Calculated properties

At the PET-MAD-S 1.6 (machine-learned potential) level, Ga3Al3Sb3BiAs2 (Cm, monoclinic) shows a bulk modulus B of 54 GPa.

At the PBEsol level, a neutral missing Si atom (VSi) (site 1 of 3) in ordered Sn0.25Ge0.375Si0.375 (P1, triclinic) (32-atom cell) shows a computed energy gap between occupied and unoccupied states of 0.000 eV.

At the PBEsol level, a S atom occupying a Se lattice site (SSe) in Zr2As3Se (P4mm, tetragonal) (1 in 4) shows a substitution energy of -0.22 eV.

According to PET-OMat-S (machine-learned potential), Pt3Ni4 (C2/m, monoclinic) has a Hill shear modulus of 77.96 GPa, a Young's modulus (Voigt–Reuss–Hill average) of 208.5 GPa, a polycrystalline Poisson's ratio ν (Hill average) of 0.337, a polycrystalline longitudinal sound velocity of 4.620 km/s, a polycrystalline shear wave velocity of 2.290 km/s and a ΘD (elastic) of 324.7 K.

According to LDA, a sheet of Sb2S3 (Pnma) (1 layer) has a CBM depth below vacuum of 4.57 eV.

According to PBE+D3(BJ), an As atom occupying a S lattice site (AsS) (next to 3 Hf) in ordered Hf0.5Zr0.5S2 (P-3m1, trigonal) (under +1.5% of biaxial strain in the (0001) plane, 1 in 16) (remark: doubtful) has a total magnetization of the cell of 0.307 μ_B and a maximum spin magnetic moment on a single atom of 0.061 μ_B.

According to PBEsol, CsKNaAlH6 (F-43m, cubic) has an orientationally averaged electronic relative permittivity εr,∞ of 3.667, a directionally averaged long-wavelength refractive index of 1.915 and a birefringence (ne − no) of 0.000.

At the r2SCAN level, RuFe2Ni(110) surface (P4/mmm, tetragonal) (6.3 Å film) shows a workfunction of 4.81 eV.

At the PBE level, ordered LiMg0.5Cd0.5Ag2 (C2/m, monoclinic) shows a density of states within about 0.4 eV of the Fermi energy of 0.314 states/eV per atom.

At the SevenNet-l3i5 (machine-learned potential) level, ordered Sc0.5Ga0.25Al0.25N (Cm, monoclinic) shows a polycrystalline shear wave velocity of 4.698 km/s and a ΘD (elastic) of 711.7 K.

At the PBE level, the (11-20) surface of KNbS2 (P63/mmc) (5.1 Å film) shows a workfunction of 2.83 eV.

According to r2SCAN, pyrite-type PtBi2(001) surface (6.7 Å film) has a density of states within about 0.2 eV of the Fermi energy of 0.276 states/eV per atom.

According to vdW-DF-cx, a Cu atom occupying a Mg lattice site (CuMg) in ordered Mg0.5Zn0.5O (P-6m2, hexagonal) (1 in 8) has a computed energy gap between occupied and unoccupied states of 0.407 eV.

According to PET-MAD-S 1.6 (machine-learned potential), chalcopyrite MgSiAs2 has a formation energy per atom of -0.41 eV atom⁻¹.

At the PBE+D3(BJ) level, Te substituting for Se in TiSSe (P3m1) (1 in 9) shows a density of states within about 0.4 eV of the Fermi energy of 0.302 states/eV per atom.

At the PBE level, ordered Ga0.5Al0.5Sb (P-4m2, tetragonal) shows an elastic modulus C44 of 36.56 GPa, a polycrystalline Poisson's ratio ν (Hill average) of 0.248, a polycrystalline longitudinal sound velocity of 4.305 km/s, a polycrystalline shear wave velocity of 2.493 km/s and a ΘD (elastic) of 265.2 K.